otherwise hydrogen-terminated Si(111) surface, reaction SiH3Cl(g) → SiH3* + Cl* (dissociative adsorption) at two neighbouring top atoms (bare Si and bare Si), in-plane supercell area 1.15 nm² by transition-state theory on r2SCAN+rVV10 (remark: this method missed its lab check on barriers) → log10(rate/s⁻¹) per free site from the gas at 1 Torr, 400 °C 2.0, log10(rate/s⁻¹) per free site from the gas at 1 Torr, 600 °C 2.1, log10(rate/s⁻¹) per free site from the gas at 1 Torr, 800 °C 2.1, log10(rate/s⁻¹) per free site from the gas at 1 Torr, 1000 °C 2.2, log k (base 10, s⁻¹) referenced to the adsorbed state, T = 400 °C 10.0, log k (base 10, s⁻¹) referenced to the adsorbed state, T = 600 °C 10.3